First-principles data

Q: What does r2SCAN on HSE06 geometries give for W on Hf's site next to a vacancy of Hf in HfZrO4 [Pc] (polar orthorhombic phase, Hf and Zr in alternate (001) planes, charge -3, spin 1/2, about C1 symmetry, nucleus: Zr with 7 O at 2.03 to 2.26 Å, 3.42 Å from the atom with the most spin) (remark: hardly checked against measurements for such a metal; the isotropic part is numerically unsure by about 3 MHz; the isotropic part lacks core polarization; in a test radical the isotropic part was over 25% off the all-electron value)?
A: The isotropic hyperfine parameter a for zirconium-91 is -5.77 MHz.

Q: What does HSE give for Zn_Zr in monoclinic zirconium oxide [P21/c] (charge -1, spin 1/2, about C1 symmetry, nucleus: Zr with 7 O at 2.02 to 2.33 Å, 4.67 Å from the atom with the most spin) (remark: this charge is never the stable one; the isotropic part is numerically unsure by about 3 MHz; the isotropic part lacks core polarization)?
A: The isotropic hyperfine parameter a for zirconium-91 is -7.17 MHz.